Calculated properties

compound & case & theory & remark & thermodynamic threshold (T = 0 K) [eV] \\
\hline
the gas-phase dissociative electron attachment e⁻ + AcOEt → OAc⁻ + C2H5 & parent molecule: ethyl acetate & PBE0-D3(BJ)//ωB97X-D3(BJ) & not checked against measurements & 0.54 \\
gas-phase dissociative ionization e⁻ + BMe2(NMe2) → BMe2⁺ + NMe2 + 2 e⁻ & - & B2GP-PLYP-D3(BJ)//ωB97X-D3(BJ) & not checked against measurements & 11.22 \\